Simulation summary

r2SCAN+rVV10 predicts that a short-circuited Pt(111)/wurtzite Al0.67Sc0.33N(0001)/Pt(111) capacitor (8 cation planes thick, ordered alloy with zigzag chains of the rarer cation, fcc Pt strained to fit the film, abrupt single-domain model, with Ru in place of the metal of the electrode's first plane at its top interface, polarized toward the top interface, planes counted from the interface that the polarization points away from) (remark: not checked against measurements) has a mean QTAIM charge of the cations in cation plane 7 of 2.23 e and a mean QTAIM charge of the cations in cation plane 8 of 2.13 e.